DFT results

When Tl(IO3)(SeO4) (P21) is calculated with r2SCAN+rVV10, the volume is 14 Å³ per atom.